DFT results

We ran DFT-r2SCAN on HfCu₈Au₃ (R3m) and found that its ε2^inter(3 eV) is 12 and its ε2^inter(5 eV) is 5.6.

We ran DFT-r2SCAN on La₃Sn₅ (Cmcm) and found that its ε2^inter(0.5 eV) is 52, its ε2^inter(0.75 eV) is 37, its ε2^inter(1 eV) is 33, its ε2^inter(1.25 eV) is 31, its ε2^inter(1.5 eV) is 25 and its ε2^inter(2 eV) is 25.

When Ti2MnIr (Fm-3m) is calculated with DFT-r2SCAN, the ε2^inter(3 eV) is 29 and the ε2^inter(5 eV) is 14.

We ran DFT-r2SCAN on Hf₂CuN (Cmcm) and found that its ε2^inter(0.5 eV) is 37, its ε2^inter(0.75 eV) is 29, its ε2^inter(1 eV) is 29, its ε2^inter(1.25 eV) is 29, its ε2^inter(1.5 eV) is 27 and its ε2^inter(2 eV) is 23.